Task: estimate the r²SCAN result for La3Ta2O2N5 (I4/mmm).
Answer: bulk modulus K 204 GPa

Task: estimate the r2SCAN+rVV10 shifted to the HSE06 gap result for Na3HoCl6 (P21/c) (remark: 4f levels left out).
Answer: direct absorption onset at α = 1 μm⁻¹ 6.90 eV, calculated optical absorption onset relative to E_g 0.11 eV, direct absorption onset at α = 10 μm⁻¹ 6.96 eV, direct optical absorption coefficient α at λ = 589 nm 0.00 per μm and theoretical maximum power conversion efficiency of a 0.5 μm thick solar cell from direct absorption 0.0 %

Q: What does r2SCAN+rVV10 give for monoclinic Cs2Y2NpSe6 (#12)?
A: The magnetic moment per atom is 0.00 μB per atom.

Q: What does r2SCAN shifted to the HSE06 gap give for monoclinic KYb(BH4)4 (#15)?
A: The direct absorption onset at α = 1 μm⁻¹ is 4.37 eV, the calculated optical absorption onset relative to E_g is 0.01 eV, the direct absorption onset at α = 10 μm⁻¹ is 5.66 eV, the direct optical absorption coefficient α at λ = 589 nm is 0.00 per μm and the theoretical maximum power conversion efficiency of a 0.5 μm thick solar cell from direct absorption is 0.0 %.

Q: What does r2SCAN+U give for tetragonal Sr2FeHfO6 (#123)?
A: The shortest Fe–O bond length is 1.85 Å, the shortest Hf–O bond length is 2.02 Å and the shortest Sr–O bond length is 2.72 Å.

Task: estimate the r²SCAN result for orthorhombic Pb2GaSbS5 (#36).
Answer: ⟨q_Bader⟩(Pb) 1.11 e, ⟨q_Bader⟩(Ga) 1.27 e, ⟨q_Bader⟩(Sb) 1.27 e and ⟨q_Bader⟩(S) -0.95 e

Q: What does r²SCAN give for CoNiRh2 (I-4m2)?
A: The magnetic moment per atom is 1.23 μB per atom.

Q: What does r²SCAN give for triclinic La7Nb3W4O30 (#2)?
A: The hull distance is 2 meV/atom, the cohesive energy is 6.92 eV atom⁻¹, the D_calc is 7.05 g/cm^3 and the formation energy with SOC is -3.188 eV atom⁻¹.